DFT results

With HSE06 on r2SCAN geometries, we obtain for the I1 stacking fault on (0001) in aluminium nitride in P6_3mc (under 2% tensile biaxial strain in the plane) (remark: not checked against measurements) a planar fault energy of 153 mJ/m².